compound, space group, system, functional, remark, total magnetic moment per cell [μ_B], maximum local spin moment [μ_B]
ordered Rb₁.₅K₀.₅S, P4̄m2, "Bi_S defect, substituted fraction x = 1/8", PBEsol+D3, -, 1, 0.673
double perovskite Ca₂ScSbO₆, -, "Sn_Sb defect, substituted fraction x = 1/4", r2SCAN, -, 1, 0.126
rubidium potassium niobium oxide Rb₂KNbO₄, I4̄2m, "neutral Vac_K defect, 40 atoms per supercell", optB88-vdW, -, 0.997, 0.103
strontium tungsten oxide SrWO₄, C2/c, "Lu_Sr defect, substituted fraction x = 1/4", WC, "doubtful: the moment doesn't fit the electron count, so bands are partly filled on this k-mesh", 0.877, 0.491
Y4Zr3O12, P-1, "Ta substituting for Zr (site 2 of 2), 1 in 6", r2SCAN+rVV10, -, 1, 0.377
barium aluminum titanium oxide BaAl₂Ti₂O₈, P3̄, "Ge_Al defect, substituted fraction x = 1/4", r2SCAN+rVV10, -, 0.998, 0.575
K₂PdF₃Cl, Amm2, "In_Pd defect, substituted fraction x = 1/4", PBEsol, -, 1, 0.641
rubidium iron telluride RbFe₂Te₃, C222₁, "Mn_Fe defect, substituted fraction x = 1/8", HSE06, -, 1, 4.364